Calculations on CH3 adsorbed on bare Rh(111) (coverage 1.01 per nm², intact) with rev-vdW-DF2 yield a shortest C-Rh bond length between adsorbate and surface of 2.25 Å.